DFT results

| Formula | Symmetry | System | Theory | Remark | Result |
|---|---|---|---|---|---|
| C12H16Cl2AuN4O2 | P-1 | biaxially strained by +0.8% in the (001) plane | r2SCAN+D3(BJ) | doubtful: the average over energy may be far from the value at the Fermi level itself, and can even change the other way | density of states within about 0.4 eV of the Fermi level 0.074 states/eV per atom |
| CdI6K2Sn | R3 | - | MGGAC | - | mean electron effective mass 0.38 electron masses |
| Al2Cu2PtRu | Fmm2 | - | TM | - | density of states within about 0.2 eV of the Fermi level 0.519 states/eV per atom |
| ordered Sn0.2Si0.8 | Imm2 | - | PBEsol | - | bulk modulus 78 GPa |